| compound | space group | case | theory | remark | result |
|---|---|---|---|---|---|
| HF₂⁻-mediated Ge–O bond scission in the GeO model cluster Ge(OH)-OGeOH in water | - | 3 additional explicit water molecules, 1 M etchant, associative mechanism | ωB97M-V/C-PCM//B3LYP-D4 | this method missed its lab check | ΔG of the reactant complex vs. separated reactants (25 °C) 30.8 kJ mol⁻¹; ΔG of the first intermediate (adduct) vs. separated reactants at 25 °C -19.0 kJ mol⁻¹; relative Gibbs energy of TS2 (hydrogen transfer, 25 °C, separated reactants as zero) -3.3 kJ mol⁻¹; Gibbs free energy change from the separated reactants to the second intermediate, an adduct, at 25 °C -16.9 kJ mol⁻¹; Gibbs energy of the third transition state relative to the separated reactants (2 Ge-O bonds form and Ge-O breaks, 25 °C) 37.1 kJ/mol; G_rel of the product complex (25 °C, reference: infinitely separated reactants) -46.2 kJ mol⁻¹ |
| C | Fd-3m | B on C's site next to Be on C's site, charge 0, spin 1/2, about Cs symmetry, nucleus: C with 3 C at 1.49 to 1.54 Å and 1 Be at 1.60 Å, 2.76 Å from the atom with the most spin, mean of 2 alike | DD-PBE0 on HSE06 geometries | probably depends on the cell's size | isotropic ¹³C hyperfine coupling constant 7.89 MHz; dipolar ¹³C hyperfine coupling constant T (A∥ = a_iso + 2T) 7.23 MHz; net spin within the atom's Voronoi cell 0.052 electrons |